Simulation summary

Q: What does PBEsol+D3(BJ) give for InGaS<sub>2</sub> (P-6m2)?
A: The directional harmonic mean hole mass ⟨1/m<sub>h</sub>*⟩⁻¹ is 0.282 m_0.

Task: estimate the GGA-PBEsol result for Ca<sub>2</sub>HfZrO<sub>6</sub> (Fm-3m) (pressurized to 3 GPa) (remark: doubtful).
Answer: directional harmonic mean hole mass ⟨1/m<sub>h</sub>*⟩⁻¹ 1.253 m_0